Calculated properties

- substitutional Ti–V_Ru pair diffusion along the Σ3 (112)[1-10] symmetric tilt grain boundary in CsCl-type RuAl: RPBE (remark: not checked against measurements; the defect's lowest form includes an antisite, and might come apart; not relaxed in its magnetic state) defect segregation energy with respect to bulk RuAl (negative = bound) -0.82 eV